Calculated properties

Within r2SCAN+U+rVV10, rhombohedral In3MnNa3Cl8 in R-3m is found to have a first-neighbor distance r(Mn–Cl) of 2.57 Å, a first-neighbor distance r(Na–Cl) of 2.76 Å and a first-neighbor distance r(In–Cl) of 3.15 Å.

cubic Ac2Pb2O7 in Fd-3m was studied in r2SCAN, where its first-neighbor distance r(Pb–O) equals 2.20 Å and its first-neighbor distance r(Ac–O) equals 2.43 Å.

Within r2SCAN+rVV10, monoclinic ThSe2Cl2 in C2/m is found to have a smallest selenium–selenium separation d_min of 2.37 Å and a first-neighbor distance r(Th–Cl) of 2.78 Å.

Within r2SCAN, monoclinic Ga2Y2Ge in C2/m is found to have a smallest gallium–gallium separation d_min of 2.36 Å, a first-neighbor distance r(Ga–Ge) of 2.47 Å, a first-neighbor distance r(Y–Ga) of 2.92 Å and a first-neighbor distance r(Y–Ge) of 3.02 Å.

Within r2SCAN, orthorhombic GaZrSc2 in Pmma is found to have a first-neighbor distance r(Sc–Ga) of 2.83 Å and a first-neighbor distance r(Sc–Zr) of 3.07 Å.

monoclinic ZrCu2Rb2Se4 in C2/m was studied in r2SCAN+rVV10, where its first-neighbor distance r(Cu–Se) equals 2.43 Å, its first-neighbor distance r(Zr–Se) equals 2.72 Å and its first-neighbor distance r(Rb–Se) equals 3.35 Å.

Ce2Y2CI5 in C2/m was studied in r2SCAN+rVV10, where its first-neighbor distance r(Y–C) equals 2.42 Å, its first-neighbor distance r(Ce–C) equals 2.65 Å, its first-neighbor distance r(Y–I) equals 3.08 Å and its first-neighbor distance r(Ce–I) equals 3.19 Å.

Within r2SCAN+rVV10, monoclinic InLa2K3S6 in C2/m is found to have a first-neighbor distance r(In–S) of 2.71 Å, a first-neighbor distance r(La–S) of 2.89 Å and a first-neighbor distance r(K–S) of 3.15 Å.

Nd3FeGaSe7 in P63 was studied in r2SCAN, where its first-neighbor distance r(Ga–Se) equals 2.38 Å, its first-neighbor distance r(Fe–Se) equals 2.63 Å and its first-neighbor distance r(Nd–Se) equals 2.96 Å.

Within r2SCAN, Ca2Rh3Bi in R-3m is found to have a first-neighbor distance r(Rh–Bi) of 2.70 Å and a first-neighbor distance r(Ca–Rh) of 3.14 Å.

monoclinic Np2TlBr6 in C2/m was studied in r2SCAN+rVV10, where its first-neighbor distance r(Np–Br) equals 2.91 Å and its first-neighbor distance r(Tl–Br) equals 3.24 Å.

Within r2SCAN, orthorhombic CuRh2La2 in Immm is found to have a first-neighbor distance r(Rh–Cu) of 2.61 Å and a first-neighbor distance r(La–Rh) of 2.90 Å.